DFT results

formula; symmetry; theory; result; experimental value
tetragonal CrO₅V; P4/nmm; r2SCAN+U; "density 3.30 g/cm^3; energy above the convex hull of competing phases 79 meV/atom"; -
triclinic RbSbSe₃; P-1; optB86b-vdW; density 4.69 g/cm^3; -
rhombohedral Cl₆Cs₂MnPd; R-3m; r2SCAN+U+rVV10; "density 4.15 g/cm^3; energy above the convex hull of competing phases 6 meV/atom"; -
Na4Co2Ge3O10; C2/m; r2SCAN+U; "density 4.80 g/cm^3; energy above the convex hull of competing phases 34 meV/atom"; -
tetragonal CaO₈Re₂; I-4; DFT-r2SCAN; "density 5.50 g/cm^3; energy above the convex hull of competing phases 25 meV/atom; crystal binding energy relative to isolated atoms 5.76 eV per atom"; CaO8Re2 (phase not stated): density = 4.94 g/cm³
monoclinic NiO₄W; P2/c; r2SCAN+rVV10; density 8.09 g/cm^3; -
orthorhombic LaMnNO; Pmmn; DFT-r2SCAN; "density 5.93 g/cm^3; energy above the convex hull of competing phases 76 meV/atom; crystal binding energy relative to isolated atoms 5.66 eV per atom"; -
hexagonal BeOs₃Si₂Zr₃; P-62m; DFT-r2SCAN; "density 11.03 g/cm^3; energy above the convex hull of competing phases -71 meV/atom; crystal binding energy relative to isolated atoms 6.91 eV per atom; density of states at the Fermi level 0.19 per eV per atom"; -
tetragonal AlLiNa₄Se₄; I-4; DFT-r2SCAN; "density 2.94 g/cm^3; energy above the convex hull of competing phases 151 meV/atom; crystal binding energy relative to isolated atoms 3.11 eV per atom"; -
monoclinic Fe₂O₆Sb; C2; r2SCAN+U; density 5.70 g/cm^3; -
rhombohedral CCr₃Zn; R-3m; DFT-r2SCAN; "density 6.21 g/cm^3; crystal binding energy relative to isolated atoms 3.83 eV per atom; density of states at the Fermi level 0.26 per eV per atom"; -
BiPO4; I41/a; DFT-r2SCAN; "density 7.16 g/cm^3; energy above the convex hull of competing phases 47 meV/atom; crystal binding energy relative to isolated atoms 4.88 eV per atom"; BiPO4 (P21/m): density = 6.323 g/cm³
hexagonal Nb₃S₄; P6₃/m; DFT-r2SCAN; "density 4.95 g/cm^3; energy above the convex hull of competing phases -21 meV/atom; crystal binding energy relative to isolated atoms 5.75 eV per atom; density of states at the Fermi level 0.48 per eV per atom"; -
orthorhombic P₂SSn; Pmn2₁; r2SCAN+rVV10; "density 4.00 g/cm^3; energy above the convex hull of competing phases 66 meV/atom; crystal binding energy relative to isolated atoms 3.60 eV per atom"; -
tetragonal HNiTi; P4/mmm; DFT-r2SCAN; "density 6.23 g/cm^3; energy above the convex hull of competing phases 129 meV/atom; crystal binding energy relative to isolated atoms 4.26 eV per atom; density of states at the Fermi level 0.46 per eV per atom"; -
trigonal As₂Mg₂Ra; P-3m1; DFT-r2SCAN; "density 5.01 g/cm^3; energy above the convex hull of competing phases -106 meV/atom; crystal binding energy relative to isolated atoms 3.21 eV per atom"; -
tetragonal N₂Sr; I4/mmm; r2SCAN+rVV10; "density 4.21 g/cm^3; energy above the convex hull of competing phases -203 meV/atom; crystal binding energy relative to isolated atoms 4.58 eV per atom"; -
orthorhombic BCoW; Pnma; DFT-PBE; "density 13.65 g/cm^3; energy above the convex hull of competing phases -47 meV/atom; crystal binding energy relative to isolated atoms 6.99 eV per atom; density of states at the Fermi level 0.22 per eV per atom"; density = 13.69 g/cm³
trigonal Ag₂F₆Pd; P-31m; r2SCAN+rVV10; "density 5.78 g/cm^3; energy above the convex hull of competing phases -37 meV/atom; crystal binding energy relative to isolated atoms 3.23 eV per atom"; -
paraelectric ISSb; -; optB86b-vdW; density 5.02 g/cm^3; density = 5.33 g/cm³ (308 K, X-ray)
orthorhombic CsScSe₃Sn; Cmcm; r2SCAN+rVV10; "density 4.37 g/cm^3; energy above the convex hull of competing phases 74 meV/atom; crystal binding energy relative to isolated atoms 4.10 eV per atom"; -
orthorhombic Mn₂O₃; Iba2; r2SCAN+rVV10; "density 5.10 g/cm^3; energy above the convex hull of competing phases 64 meV/atom; crystal binding energy relative to isolated atoms 5.15 eV per atom"; "Mn2O3 (Ia-3): cohesive energy = 2267.9 kJ/mol (298.15 K, atomisation enthalpy at 298 K); Mn2O3 (bixbyite, Tl2O3 type, Ia-3): density = 5.032 g/cm³ (298 K, X-ray density)"
tetragonal Bi₂N₂U₃; I4/mmm; DFT-PBE; "density 12.60 g/cm^3; energy above the convex hull of competing phases 36 meV/atom; crystal binding energy relative to isolated atoms 5.67 eV per atom; density of states at the Fermi level 1.44 per eV per atom"; -
CsNaS; P4/nmm; r2SCAN+rVV10; "density 3.53 g/cm^3; energy above the convex hull of competing phases -48 meV/atom; crystal binding energy relative to isolated atoms 2.99 eV per atom"; -
hexagonal As₃BTa₅; P6₃/mcm; DFT-PBE; "density 13.47 g/cm^3; energy above the convex hull of competing phases 213 meV/atom; crystal binding energy relative to isolated atoms 6.57 eV per atom; density of states at the Fermi level 0.47 per eV per atom"; -
hexagonal Br₂FrRa₂Sb; P6₃/mmc; r2SCAN+rVV10; "density 5.64 g/cm^3; energy above the convex hull of competing phases 34 meV/atom"; -
rhombohedral Ca₇Fe₂O₁₀; R-3m; r2SCAN+U+rVV10; "density 3.66 g/cm^3; energy above the convex hull of competing phases 35 meV/atom"; -
Sc2HgAl; Fm-3m; DFT-r2SCAN; "density 6.40 g/cm^3; energy above the convex hull of competing phases 43 meV/atom; crystal binding energy relative to isolated atoms 3.47 eV per atom; density of states at the Fermi level 0.78 per eV per atom"; -
monoclinic GeRhS; P2₁/c; DFT-PBE; "density 6.83 g/cm^3; energy above the convex hull of competing phases -7 meV/atom; crystal binding energy relative to isolated atoms 4.72 eV per atom"; -
rhombohedral CdHf₃; R3m; DFT-r2SCAN; "density 12.18 g/cm^3; energy above the convex hull of competing phases 66 meV/atom; crystal binding energy relative to isolated atoms 5.04 eV per atom; density of states at the Fermi level 0.51 per eV per atom"; -
K2UTcO6; P-6m2; DFT-r2SCAN; "density 5.51 g/cm^3; energy above the convex hull of competing phases 101 meV/atom; crystal binding energy relative to isolated atoms 5.47 eV per atom"; -
YPd2Sn; Fm-3m; DFT-PBE; "density 8.88 g/cm^3; crystal binding energy relative to isolated atoms 4.56 eV per atom; density of states at the Fermi level 0.50 per eV per atom"; -